DFT results

TlBaMg3V3O12 in C2/c
functional: r²SCAN
total magnetic moment per atom: 0.0 μB per atom

CdGe6Te7 in R3, temperature: 600, bands: hse06, carriers: holes, doping: 19
functional: strained cells' stresses (r²SCAN+rVV10)
longitudinal (P-wave) modulus fed into AMSET: 60 GPa

InTe in P63/mmc, (10-13) surface
functional: r²SCAN+rVV10
specific surface energy: 0.4 J/m²

AlTi7N8 in P4/mmm
functional: r²SCAN, for the best-conducting or the mean polarisation
lowest plasmon excitation energy (polarization-averaged or polarized along the best-conducting direction): 2.62 eV